With rSCAN, we obtain for chrome carbide (Cr₃C₂) [P4/mbm, tetragonal] (under biaxial strain of +1% in the (110) plane) a density of states N(E) averaged over approximately E_F ± 0.2 eV of 0.897 states/eV per atom.
With r2SCAN, we obtain for Cu₃Ag [C2/m, monoclinic] a length of lattice vector a of 8.703 Å, a b lattice parameter of 2.674 Å, a c-axis length of 4.568 Å, a density of 9.514 g cm⁻³, an average nearest-neighbor distance ⟨d_NN⟩ of 2.572 Å and a lattice parameter β (conventional cell) of 101.4 deg.
Calculations on Pd₄RuFe₃Sc₈ [I4/mmm, tetragonal] (P = 3 GPa) with r2SCAN yield a density of states N(E) averaged over approximately E_F ± 0.4 eV of 0.312 states/eV per atom.
Calculations on ZnHg₂MgTe₄ [Pmm2, orthorhombic] (uniaxial [001] strain of -2%) with r2SCAN yield a volume per atom of 33.1 Å³ per atom.